Computed values

When the (001) surface of CV2 (Pbcn) (10.0 Å film) is calculated with HSE06, the calculated E$_{g}$ is 0.00 eV. Experimentally, bulk VC0.5 (alloy, orthorhombic, Pbcn) has a band gap of 0 eV (a metal, no gap). When stannite Cu$_{2}$HgGeTe$_{4}$ is calculated with HSEsol+SOC (remark: doubtful: so small a gap may close between the k-points), the calculated E$_{g}$ is 0.08 eV. When Zn6S5Se (C2) is calculated with HSE06, the calculated E$_{g}$ is 3.07 eV. When Cd3 S3 Se2 Zn2 (Imm2) is calculated with HSE06, the calculated E$_{g}$ is 1.93 eV.